Computed values

## zirconium fluoride (No. 68), two-dimensional crystal, 2 layers
HSE06+D3 results
theoretical minimum direct band gap: 7.917 eV

## TaMnFeSn (No. 216)
HISS results
theoretical minimum direct band gap: 2.818 eV

## Ga3AlAs3Sb (R3m), (11-20) surface, 10.2 Å film
HSEsol results
theoretical minimum direct band gap: 1.425 eV

## KLuO2 (No. 194)
optPBE-vdW results
theoretical minimum direct band gap: 3.733 eV